formula & space group & case & functional & remark & E_vac − EF [eV] \\
\hline
tetragonal La2AuGe & P4/mmm & (110) surface, 10.3 Å slab & BLYP & - & 2.54 \\
hexagonal Ti4AuAsN2 & P-6m2 & (11-20) surface, 4.6 Å slab & DFT-HSE06 & - & 3.75 \\
tetragonal ScNb2Si2 & P4/mbm & (100) surface, 17.1 Å slab & HISS & - & 3.84 \\
CuP2 & P21/c & (001) surface, 3.4 Å film & HSE06+D3(BJ) & doubtful & 5.45 \\
ZrNi4P2 & P42/mnm & (001) surface, 5.3 Å film & DFT-HSE06 & - & 4.44 \\
Bi3Te2Se2 & C2/m & (110) surface, 12.5 Å film & DFT-HSE06 & - & 4.06 \\
tetragonal ZrAg2 & I4/mmm & (100) surface, 7.0 Å slab & DFT-HSE06 & - & 3.63 \\
tetragonal Sc5PtAu4 & P4/mmm & (110) surface, 9.4 Å slab & DFT-PBEsol & - & 3.68 \\
tetragonal Ti5WZn2 & I4/mmm & (100) surface, 9.0 Å slab & DFT-HSE06 & - & 4.32 \\
Ir2PdSi2 & P4/mbm & (100) surface, 14.0 Å film & DFT-r2SCAN & - & 5.06 \\
tetragonal Y2RhAl4Ge2 & I4/mmm & (101) surface, 8.1 Å slab & r2SCAN+rVV10 & - & 4.03 \\
orthorhombic TaPd3 & Pmmn & (100) surface, 9.1 Å slab & DFT-HSE06 & - & 4.72 \\